First-principles data

According to PET-OMAD-S (machine-learned potential), hcp Re (at 4 GPa) (remark: without LO-TO splitting) has a highest optical phonon frequency at Γ of 156 1/cm.